DFT results

When Zr3Ru5B2 (P4/mbm) is calculated with r2SCAN, the zirconium 4d density of states at the Fermi energy per eV per zirconium atom is 0.43, the ruthenium 4d density of states at the Fermi energy per eV per ruthenium atom is 0.53 and the boron 2p density of states at the Fermi energy per eV per boron atom is 0.19. When Pd2 Rh1 Zr3 (Cmmm) is calculated with r2SCAN, the zirconium 4d density of states at the Fermi energy per eV per zirconium atom is 1.27, the rhodium 4d density of states at the Fermi energy per eV per rhodium atom is 0.51 and the palladium 4d density of states at the Fermi energy per eV per palladium atom is 0.33. When Cu2 Ge1 S1 Te3 Zn1 (Cm) is calculated with r2SCAN+rVV10, the sulfur 3p density of states at the Fermi energy per eV per sulfur atom is 0.009. When Al1 La2 (P-62m) is calculated with r2SCAN, the lanthanum 5d density of states at the Fermi energy per eV per lanthanum atom is 0.78, the lanthanum 4f density of states at the Fermi energy per eV per lanthanum atom is 0.074 and the aluminum 3p density of states at the Fermi energy per eV per aluminum atom is 0.29. We ran r2SCAN on Rh1 Sb1 Y1 (Pnma) and found that its yttrium 4d density of states at the Fermi energy per eV per yttrium atom is 0.43, its rhodium 4d density of states at the Fermi energy per eV per rhodium atom is 0.51, its antimony 5s density of states at the Fermi energy per eV per antimony atom is 0.020 and its antimony 5p density of states at the Fermi energy per eV per antimony atom is 0.31. We ran r2SCAN+rVV10 on NiTh5Se4 (I4/m) and found that its nickel 3d density of states at the Fermi energy per eV per nickel atom is 0.32, its thorium 6d density of states at the Fermi energy per eV per thorium atom is 0.65, its thorium 5f density of states at the Fermi energy per eV per thorium atom is 0.37 and its selenium 4p density of states at the Fermi energy per eV per selenium atom is 0.069. When Al2 Nb1 Pt9 (P4/mmm) is calculated with r2SCAN, the niobium 4d density of states at the Fermi energy per eV per niobium atom is 0.22, the platinum 5d density of states at the Fermi energy per eV per platinum atom is 0.45 and the aluminum 3p density of states at the Fermi energy per eV per aluminum atom is 0.11. When ScFeRh14 (P4/mmm) is calculated with r2SCAN, the scandium 3d density of states at the Fermi energy per eV per scandium atom is 0.29, the iron 3d density of states at the Fermi energy per eV per iron atom is 0.51 and the rhodium 4d density of states at the Fermi energy per eV per rhodium atom is 1.10. When Nb3CrFe8 (R3m) is calculated with r2SCAN, the niobium 4d density of states at the Fermi energy per eV per niobium atom is 0.89, the chromium 3d density of states at the Fermi energy per eV per chromium atom is 0.47 and the iron 3d density of states at the Fermi energy per eV per iron atom is 0.46. When Sb2 Zn1 Zr5 (I4/mcm) is calculated with r2SCAN, the zirconium 4d density of states at the Fermi energy per eV per zirconium atom is 0.83, the zinc 3d density of states at the Fermi energy per eV per zinc atom is 0.022, the antimony 5s density of states at the Fermi energy per eV per antimony atom is 0.008 and the antimony 5p density of states at the Fermi energy per eV per antimony atom is 0.071. When BaRu2Sn2B (P4/mmm) is calculated with r2SCAN, the barium 5d density of states at the Fermi energy per eV per barium atom is 0.28, the ruthenium 4d density of states at the Fermi energy per eV per ruthenium atom is 0.33, the tin 5s density of states at the Fermi energy per eV per tin atom is 0.095, the tin 5p density of states at the Fermi energy per eV per tin atom is 0.35 and the boron 2p density of states at the Fermi energy per eV per boron atom is 0.039. We ran r2SCAN on Bi2 F11 Zr1 (Ibam) and found that its bismuth 6s density of states at the Fermi energy per eV per bismuth atom is 0.51, its bismuth 6p density of states at the Fermi energy per eV per bismuth atom is 0.019, its zirconium 4d density of states at the Fermi energy per eV per zirconium atom is 0.098 and its fluorine 2p density of states at the Fermi energy per eV per fluorine atom is 0.17. When Ge1 Ir4 Ti1 Zn2 (P4/mmm) is calculated with r2SCAN, the titanium 3d density of states at the Fermi energy per eV per titanium atom is 0.23, the iridium 5d density of states at the Fermi energy per eV per iridium atom is 0.35, the zinc 3d density of states at the Fermi energy per eV per zinc atom is 0.004, the germanium 4s density of states at the Fermi energy per eV per germanium atom is 0.083 and the germanium 4p density of states at the Fermi energy per eV per germanium atom is 0.083. We ran r2SCAN on LiScPdIn (F-43m) and found that its scandium 3d density of states at the Fermi energy per eV per scandium atom is 1.43, its palladium 4d density of states at the Fermi energy per eV per palladium atom is 0.26, its indium 5s density of states at the Fermi energy per eV per indium atom is 0.018 and its indium 5p density of states at the Fermi energy per eV per indium atom is 0.90. We ran r2SCAN+rVV10 on Cu1 La4 Te3 (Cmmm) and found that its lanthanum 5d density of states at the Fermi energy per eV per lanthanum atom is 0.91, its lanthanum 4f density of states at the Fermi energy per eV per lanthanum atom is 0.10, its copper 3d density of states at the Fermi energy per eV per copper atom is 0.062, its tellurium 5s density of states at the Fermi energy per eV per tellurium atom is 0.005 and its tellurium 5p density of states at the Fermi energy per eV per tellurium atom is 0.075. We ran r2SCAN on In1 Pt5 Sb1 (P4/mmm) and found that its platinum 5d density of states at the Fermi energy per eV per platinum atom is 0.17, its indium 5s density of states at the Fermi energy per eV per indium atom is 0.044, its indium 5p density of states at the Fermi energy per eV per indium atom is 0.14, its antimony 5s density of states at the Fermi energy per eV per antimony atom is 0.011 and its antimony 5p density of states at the Fermi energy per eV per antimony atom is 0.13. When Mn1 Pd4 Sb1 (C2/m) is calculated with r2SCAN, the manganese 3d density of states at the Fermi energy per eV per manganese atom is 0.21, the palladium 4d density of states at the Fermi energy per eV per palladium atom is 0.25, the antimony 5s density of states at the Fermi energy per eV per antimony atom is 0.058 and the antimony 5p density of states at the Fermi energy per eV per antimony atom is 0.47. We ran r2SCAN+rVV10 on Bi1 La5 Sb4 (Immm) and found that its lanthanum 5d density of states at the Fermi energy per eV per lanthanum atom is 0.066, its lanthanum 4f density of states at the Fermi energy per eV per lanthanum atom is 0.018, its bismuth 6s density of states at the Fermi energy per eV per bismuth atom is 0.00, its bismuth 6p density of states at the Fermi energy per eV per bismuth atom is 0.077, its antimony 5s density of states at the Fermi energy per eV per antimony atom is 0.00 and its antimony 5p density of states at the Fermi energy per eV per antimony atom is 0.060. When In1 Pd4 Pt1 (Cmmm) is calculated with r2SCAN, the palladium 4d density of states at the Fermi energy per eV per palladium atom is 0.92, the platinum 5d density of states at the Fermi energy per eV per platinum atom is 1.14, the indium 5s density of states at the Fermi energy per eV per indium atom is 0.096 and the indium 5p density of states at the Fermi energy per eV per indium atom is 0.16. We ran r2SCAN on Al1 Ge2 Mg1 Y1 (P3m1) and found that its yttrium 4d density of states at the Fermi energy per eV per yttrium atom is 0.25, its aluminum 3p density of states at the Fermi energy per eV per aluminum atom is 0.052, its germanium 4s density of states at the Fermi energy per eV per germanium atom is 0.011 and its germanium 4p density of states at the Fermi energy per eV per germanium atom is 0.10. When Cu8 Mg3 Zr1 (P3m1) is calculated with r2SCAN, the zirconium 4d density of states at the Fermi energy per eV per zirconium atom is 1.58 and the copper 3d density of states at the Fermi energy per eV per copper atom is 0.14. When Ge1 Li1 Ni3 (Cmcm) is calculated with r2SCAN, the nickel 3d density of states at the Fermi energy per eV per nickel atom is 0.58, the germanium 4s density of states at the Fermi energy per eV per germanium atom is 0.039 and the germanium 4p density of states at the Fermi energy per eV per germanium atom is 0.28. We ran r2SCAN on Ag1 Ca3 Mg2 (Cmmm) and found that its calcium 3d density of states at the Fermi energy per eV per calcium atom is 0.86 and its silver 4d density of states at the Fermi energy per eV per silver atom is 0.031. We ran r2SCAN on Co2 Ge1 Y5 (I4/mcm) and found that its yttrium 4d density of states at the Fermi energy per eV per yttrium atom is 0.60, its cobalt 3d density of states at the Fermi energy per eV per cobalt atom is 0.37, its germanium 4s density of states at the Fermi energy per eV per germanium atom is 0.008 and its germanium 4p density of states at the Fermi energy per eV per germanium atom is 0.21.